According to PET-MAD-S 1.6 (machine-learned potential), monoclinic ZrGeSiO6 [P2, #3] (external pressure of 10 GPa) has a mean atomic volume of 16.3 Å³/atom.
At the PBEsol level, rhombohedral ScInO3 [R3c, #161] (+0.75% biaxial strain parallel to (10-10)) shows a mean atomic volume of 12.3 Å³/atom.
According to PBE+D3(BJ), Ga2TeSe [R3m] has a mean atomic volume of 27.1 Å³/atom.
At the LDA level, TaAs [P-6m2] (+3% biaxial strain in the (0001) plane) shows a mean atomic volume of 17.3 Å³/atom.
According to MACE-MPA-0 (machine-learned potential), orthorhombic BaPbHfZrO6 [Pmmm, #47] has a mean atomic volume of 14.9 Å³/atom.
According to GFN1-xTB (tight binding), CuAu-ordered Ga0.5Al0.5As [P-4m2, #115] (uniaxially strained by +1.5% along [100]) has a mean atomic volume of 22.9 Å³/atom.
According to SevenNet-l3i5 (machine-learned potential), tetragonal Sn2CO2 [I-4m2, #119] (external pressure of 6 GPa) has a mean atomic volume of 14.2 Å³/atom.
At the MACE-MPA-0+D3(BJ) (machine-learned potential) level, orthorhombic Li2AgCl3 [Immm, #71] shows a mean atomic volume of 18.2 Å³/atom.
According to SevenNet-0 (machine-learned potential), CaFe2O4 [Cmcm] has a mean atomic volume of 11.1 Å³/atom.
At the PBEsol level, orthorhombic ScTaAl2 [Pmn2_1, #31] (+1% biaxial strain parallel to (001)) shows a mean atomic volume of 18.5 Å³/atom.
At the PBE+U level, orthorhombic Mg2VCr2O8 [Cmce, #64] shows a mean atomic volume of 11.2 Å³/atom.
At the PET-OMat-S (machine-learned potential) level, FeOF [Pmn21] shows a mean atomic volume of 11.6 Å³/atom.
At the PBE+U level, rhombohedral LiFeAl10O17 [R3m, #160] shows a mean atomic volume of 11.3 Å³/atom.
According to PBE, rhombohedral Y3InN4 [R-3m, #166] (-2.4% biaxial strain parallel to (0001)) has a mean atomic volume of 13.8 Å³/atom.
According to PBEsol, CSiO4 [Imm2] has a mean atomic volume of 12.4 Å³/atom.
At the PBE level, tetragonal BeTe3 [P-42_1m, #113] shows a mean atomic volume of 31.8 Å³/atom.